Calculations on tricarbonyl(2,3-dimethylbutadiene)ruthenium adsorbed on a full inhibitor layer of pyridine (bound by pyridine → pyridine*; 2.5 per nm²), less one molecule per cell, on bare Ru(0001) (1.57 nm² cell) with r2SCAN+rVV10 (remark: not checked against measurements) yield an adsorption energy of the intact molecule, negative when bound of -3.84 eV.